First-principles data

1. VTiCN (R3m), -1% uniaxial strain along [0001]: LDA density of states within about 0.2 eV of the Fermi level 0.404 states/eV per atom, mean Fermi velocity 4.512 10⁵ m/s, energy relative to the unstrained cell 1.419 meV/atom, uniaxial stress, positive in tension -5.045 GPa
2. ZrTiTe4, sheet, -3% biaxial strain in its plane: PBEsol (remark: doubtful) density of states within about 0.2 eV of the Fermi level 0.437 states/eV per atom
3. WMoO6 (Imma), at 3 GPa: PET-OMAD-S (machine-learned potential) volume 14 Å³ per atom
4. ordered HfS₀.₅Se₁.₅ (P3̄m1), P-3m1 order with 25% unlike pairs: PET-OMat-S+D3(BJ) (machine-learned potential) volume 24 Å³ per atom
5. ordered Cd₀.₅Zn₀.₅S (P3m1), -1.5% biaxial strain in the (0001) plane: PET-OMat-S (machine-learned potential) volume 23 Å³ per atom
6. SrSc2TiO6 (R32): r2SCAN formation energy -3.4 eV per atom
7. ordered In₀.₂₅Al₀.₇₅As (R3m): PBE lattice constant a 4.131 Å, lattice constant c 40.54 Å, density 4.120 g/cm³, mean distance to the nearest neighbour 2.498 Å
8. Na₆Sn₂S₇ (C2/c), -1.5% biaxial strain in the (100) plane: PBE theoretical smallest direct gap 2.046 eV